According to HSE06 on r2SCAN+rVV10 geometries, layered hexagonal (held flat) GaN with Ca on 8.33% of the cation sites and Si on 8.33% of the cation sites (clamped to the wurtzite phase's (0001) plane at -2% biaxial strain, one quasi-random Ga40Ca4Si4N48 cell) (remark: not checked against measurements) has a ΔEv (Ev minus that of the wurtzite film, anion-referenced) of 0.04 eV and a lowest unoccupied level with respect to that of the wurtzite film, using the anions for alignment of -0.60 eV. According to HSE06 on r2SCAN+rVV10 geometries, planar-constrained hexagonal h-GaN with 8.33% of the cations replaced by Zn and 8.33% by Ti (in-plane lattice fixed to that of wurtzite (0001) at -2% biaxial strain, one Ga40Zn4Ti4N48 special quasirandom structure) (remark: not checked against measurements) has a ΔEv (Ev minus that of the wurtzite film, anion-referenced) of 0.03 eV and a lowest unoccupied level with respect to that of the wurtzite film, using the anions for alignment of 0.34 eV. At the HSE06 on r2SCAN+rVV10 geometries level, AlN, layered hexagonal, buckling suppressed by constraint, Y dopant on 8.33% of cation sites (in-plane lattice fixed to that of wurtzite (0001) at +1% biaxial strain, one Al44Y4N48 special quasirandom structure) (remark: not checked against measurements) shows a ΔEv (Ev minus that of the wurtzite film, anion-referenced) of 1.25 eV and a lowest unoccupied level with respect to that of the wurtzite film, using the anions for alignment of 0.18 eV.